[r²SCAN + harmonic transition-state theory] V_O near the a-HfO2/a-InGaZn4O7 interface, 0.6 Å into the amorphous InGaZn4O7 from interface 1, total charge 0, reaction: the O vacancy + H2 → 2 H on its cations (remark: one path at one site in one model; the H2 is bound to the site; the products have a lower arrangement; only H's modes are counted, with one too many at the saddle; no tunnelling; not checked against measurements): H/D KIE for the reverse step at 125 °C = 1.2, H/D KIE for the reverse step at 400 °C = 1.1
[r²SCAN + harmonic transition-state theory] V_O near the a-Al2O3/a-InGaZnO4 interface, 0.4 Å into the amorphous Al2O3 from interface 2, total charge 0, reaction: the O vacancy + H2 → 2 H on its cations (remark: one path at one site in one model; the H2 is bound to the site; only H's modes are counted, with one too many at the saddle; no tunnelling; not checked against measurements): H/D KIE for the reverse step at 125 °C = 1.0, H/D KIE for the reverse step at 400 °C = 1.0
[r²SCAN + harmonic transition-state theory] Si(001)/Si4O5N2 interface, Si dangling bond (backed by three Si, a model of the Pb1 centre) near the interface, 1.0 Å into the Si from interface 2, total charge 0, reaction: Si• + H2O → Si-OH + H (remark: one path at one site in one model; the bonds that change differ from those named; the released atom ends up bonded, not free; only H's modes are counted; no tunnelling; not checked against measurements): H/D KIE for the reverse step at 125 °C = 2.2, H/D KIE for the reverse step at 400 °C = 1.7
[r²SCAN + harmonic transition-state theory] V_O near the a-Al2O3/a-In3GaZn2O8 interface, 6.7 Å into the amorphous In3GaZn2O8 from interface 2, total charge +1, reaction: H in the O vacancy → the vacancy + H on a nearby anion (remark: one path at one site in one model; the products have a lower arrangement; only H's modes are counted; no tunnelling; not checked against measurements): H/D KIE for the reverse step at 125 °C = 5.9, H/D KIE for the reverse step at 400 °C = 2.8